| compound | case | method | remark | ⁶⁷Zn quadrupolar coupling constant C_Q [MHz] |
|---|---|---|---|---|
| low-density amorphous InGaZnO₄ (4.75 g/cm³) | Zn atom (bonded to 4 O; to 5 O without the defect; 2.75 Å from the defect) at an O vacancy holding one H (charge +1; as H on metal; the missing O was bonded to 2 In, 1 Ga and 1 Zn; nearest metals Ga at 2.0 Å, In at 2.0 Å, In at 2.5 Å, Zn at 2.8 Å and Zn at 3.5 Å) | LAK on r²SCAN geometries | such values missed their lab check; a learned potential made the glass | -44.4 |